Simulation summary

Calculations on AlBaGaIn6 (P4mm, tetragonal) with DFT (r2SCAN) (remark: doubtful: the cell and its end members may not have kept one structure) yield a mixing enthalpy with respect to P4/mmm BaIn6Ga2 and P4/mmm BaIn6Al2 of 0.172 meV per atom.